Compound & Method & Bulk modulus B [GPa] & measured \\
\hline
rock-salt NaF & revPBE+D3 & 46 & bulk modulus 49 GPa (cubic, polycrystal, 293 K) \\